We ran TASK on r2SCAN geometries on In2O3 (Ia-3) with Mo on 1.56% of the In sites (4.8×10²⁰ cm⁻³) (periodic array of neutral dopants, site beside 6 O, at the undoped r2SCAN lattice, site symmetry -3, no spin-orbit coupling) (remark: not checked against measurements; another form is close in energy, and other methods may prefer it; dopant states pin the Fermi level, so the carrier count is an estimate) and found that its impurity scattering potential for electrons (rms matrix element times cell volume) at q = 0.54 Å⁻¹ and 0.99 eV from the conduction band edge is 74 eV Å³.
When F-substituted rutile GeO2 (P42/mnm) ([F] = 7.5×10²⁰ cm⁻³, 1.04% of O sites) (periodic array of neutral dopants, at the undoped r2SCAN lattice, no spin-orbit coupling) is calculated with LAK on r2SCAN geometries (remark: not checked against measurements), the impurity scattering potential for electrons (rms matrix element times cell volume) at q = 0.62 Å⁻¹ and 1.07 eV from the conduction band edge is 71 eV Å³.
When ZnO (P63mc) with V on 6.25% of the Zn sites (2.6×10²¹ cm⁻³) (periodic array of neutral dopants, at the undoped r2SCAN lattice, no spin-orbit coupling) is calculated with HSE06 on r2SCAN geometries (remark: not checked against measurements), the impurity scattering potential for electrons (rms matrix element times cell volume) at q = 0.60 Å⁻¹ and 1.05 eV from the conduction band edge is 15 eV Å³.
We ran LAK on r2SCAN geometries on Se-substituted AlAs (F-43m, 3.12% Se occupancy on the As site, 6.8×10²⁰ cm⁻³) (periodic array of neutral dopants, at the undoped r2SCAN lattice, no spin-orbit coupling) (remark: not checked against measurements) and found that its impurity scattering potential for electrons (rms matrix element times cell volume) at q = 1.11 Å⁻¹ and 0.00 eV from the conduction band edge is 57 eV Å³.
We ran r2SCAN meta-GGA on cubic SrTiO3 (Pm-3m) containing 1.0×10²¹ cm⁻³ substitutional H on O sites (2.08% site fraction) (periodic array of neutral dopants, at the undoped r2SCAN lattice, no spin-orbit coupling) (remark: not checked against measurements) and found that its impurity scattering potential for electrons (rms matrix element times cell volume) at q = 0.80 Å⁻¹ and 0.09 eV from the conduction band edge is 2 eV Å³.
We ran r2SCAN meta-GGA on anatase TiO2 (I41/amd) with Sn on 6.25% of the Ti sites (1.8×10²¹ cm⁻³) (periodic array of neutral dopants, at the undoped r2SCAN lattice, no spin-orbit coupling) (remark: not checked against measurements) and found that its impurity scattering potential for electrons (rms matrix element times cell volume) at q = 0.66 Å⁻¹ and 0.12 eV from the conduction band edge is 55 eV Å³.